Computed values

CuPtSb (Cmce), (001) surface, 12.9 Å film by HISS => work function 4.86 eV
Pt2AgS3 (P-3m1) by r2SCAN (remark: doubtful) => mean electron effective mass 0.27 electron masses
TaRuCoAl (F-43m), Ga-on-Al substitution (GaAl), 1 out of 8 by r2SCAN => substitution energy 0.63 eV
Nb3Si5C8 (P3m1), N-on-C substitution (NC) (site 4 of 8), 4.17% N-doped by LDA => density of states within about 0.4 eV of the Fermi level 0.386 states/eV per atom
Ti4Au4Al3Tl (P-43m) by r2SCAN => formation energy -0.42 eV per atom
Ba4SnGeP4 (P21) by PET-MAD-S 1.6 (machine-learned potential) => shear modulus (Hill average) 21.05 GPa, Young's modulus (Hill average) 53.20 GPa, highest zone-centre vibration of the computed cell 348.8 cm⁻¹, energy of mixing from Ba2GeP2 and Ba2SnP2 in the P21/c structure 8.542 meV/atom, Poisson's ratio (Hill average) 0.264, longitudinal speed of sound in a polycrystal 3.761 km/s
InAlO3(11-20) surface (R3c), thickness t = 10.3 Å by r2SCAN => surface energy 1.52 J/m²
Sr5Ca3Si4 (Pm), neutral Sr vacancy (site 1 of 5), 24-atom cell, from the pure elements by PBEsol (remark: doubtful) => formation energy 2.93 eV